DFT results

Compound & Space group & Case & Method & Remark & Result \\
\hline
ZB GaN containing 12.5% strontium and 12.5% tin (cation basis) & - & stress-free, one quasi-random Ga36Sr6Sn6N48 cell & DFT (PBEsol) & not checked against measurements & ΔE relative to wurtzite 17.6 meV per formula unit \\
EtOH adsorbed on hydroxylated α-Al2O3(1-102), with 4.1 terminal OH and 4.1 bridging OH per nm² & - & coverage 0.82 per nm², intact & HSE06-D3//r2SCAN+rVV10 & not checked against measurements & binding energy to the surface (negative if bound) -1.81 eV \\
a-InGaZnO (In:Ga:Zn = 2:3:1) & - & hydroxyl's H at interstitial H (charge +1) & r2SCAN meta-GGA & such values missed their lab check, which had only other elements; a learned potential made the glass; some sites aren't minima in HSE06; some sites include a lasting rearrangement of the glass & mean abs(C_Q) of ²H over 6 sites where the attached O is coordinated by 3 In 0.237 MHz; ²H C_Q magnitude (mean of the 9 sites on O bonded to 1 In and 1 Ga) 0.233 MHz; ²H C_Q magnitude (mean of the 3 sites on O bonded to 1 In and 2 Ga) 0.218 MHz; size of the quadrupole coupling C_Q of ²H (mean over the 4 sites where its O is bonded to 1 In, 1 Ga and 1 Zn) 0.238 MHz \\
O_i in amorphous InGaZnO$_{4}$ generated with a cooling rate of 270 K/ps & - & at a site where it rests at charge 0 as a peroxide ion, with O bonded to Zn at 2.01 Å, Zn at 2.05 Å, In at 2.34 Å, and O bonded to Zn at 2.06 Å, Ga at 2.14 Å & r2SCAN meta-GGA & a learned potential made the glass; not checked against measurements, and a related check on crystals missed; a single hole may be bound too weakly; one site in one model; includes a lasting rearrangement of the glass; a lower form of another sort isn't counted & acceptor level (0/−) below E$_{c}$ 0.46 eV; acceptor ionization energy (0/−) 0.83 eV \\
γ-InSe (R3m) with Zn on 2% of the In sites (3.4×10²⁰ cm⁻³) & - & bulk layered crystal, periodic array of neutral dopants, site beside 3 Se and 1 In (in its layer's lower half, along z), at the undoped r2SCAN+rVV10 lattice, site symmetry 3m, no spin-orbit coupling & LAK on r2SCAN+rVV10 geometries & not checked against measurements; another form is close in energy, and other methods may prefer it & Fermi level position below the valence band maximum 0.215 eV; depth of the Fermi level below the CBM 1.334 eV \\
gaseous Mg(NHMe)(NEtMe)⁺ & - & doublet, cation of: (ethylmethylamido)(methylamido)magnesium & ωB97X-D3(BJ) & - & ZPE correction 4.426 eV \\
the reaction Ru(chd)(CO)3* → Ru(CO)3* + chd* on Al-terminated RuAl(100) precovered with 16.1 H per nm² & - & 1.61 nm² cell, chd: 1,3-cyclohexadiene & RPBE//rev-vdW-DF2 & a lower path may have been missed; only an estimate, as no saddle converged & reaction barrier measured from the adsorbed reactant 0.68 eV; E$_{TS}$ relative to the gas-phase reactant 0.69 eV \\
TiSi2 & Cmcm & I migration by the interstitial mechanism, at rest I takes a site of Si and pushes that atom out, in the fastest direction, along [001], under 1 bar each of HI and H2, as if the solution stayed dilute and no compound formed & RPBE + harmonic transition-state theory on rescaled r2SCAN geometries and vibrations & not checked against measurements; the lowest interstitial has a host atom off its site, which may take a high barrier to reach; the small cell strains the interstitial, raising its energy; the small cell strains the saddle, raising its energy; a lower path may have been missed; reaching this path from the most stable site may cost more & log10 permeability in atoms/(m·s) at 100 °C -128.0; log10 permeability in atoms/(m·s) at 400 °C -63.7; log10 permeability in atoms/(m·s) at 800 °C -33.7 \\